Calculated properties

orthorhombic HfZrCN (Pmn21, orthorhombic) by LDA (remark: doubtful: it includes the strain energy of another functional's geometry) → formation energy -1.14 eV per atom
monoclinic rubidium potassium oxide (RbKO6) (C2/m, monoclinic) by AM05 → formation energy -0.76 eV per atom
CaLa2SiO6 (R-3) by MACE-MPA-0 (machine-learned potential) → formation energy -3.28 eV per atom
monoclinic yttrium lead germanide (Y4PbGe7) (Cm, monoclinic) by PBEsol → formation energy -0.60 eV per atom
rhombohedral vanadium zirconium tin selenide (VZrSnSe6) (R3, rhombohedral) by r2SCAN+rVV10 → formation energy -0.85 eV per atom
FeGe3Se2Te2 (Cm) by LDA (remark: not the ground state; doubtful: it includes the strain energy of another functional's geometry) → formation energy -0.01 eV per atom
In2Al2As3Sb (R3m) by r²SCAN → formation energy -0.40 eV per atom
tetragonal LiAg5Sb2O8 (P-4, tetragonal) by r²SCAN → formation energy -0.84 eV per atom
YCr2SiP (I4mm) by HSE06 (remark: not the ground state; doubtful) → formation energy -0.60 eV per atom
In3Al2PSb4 (R3m) by HSE06 → formation energy -0.26 eV per atom
KGeH3 (P21/m) by PET-MAD-S 1.6 (machine-learned potential) → formation energy -0.15 eV per atom
Pb3Si2C3 (Fmm2) by PET-MAD-S 1.6 (machine-learned potential) → formation energy 0.71 eV per atom
orthorhombic hafnium tantalum silicide (HfTaSi) (Ima2, orthorhombic) by LDA → formation energy -0.68 eV per atom
FeOsRhGe (F-43m) by SevenNet-0 (machine-learned potential) → formation energy -0.14 eV per atom
rhombohedral barium lithium arsenide (BaLi4As2) (R-3m, rhombohedral) by PBEsol → formation energy -0.86 eV per atom
SrLu2Se4 (Fd-3m) by PBEsol+D3(BJ) (remark: doubtful: it includes the strain energy of another functional's geometry) → formation energy -1.74 eV per atom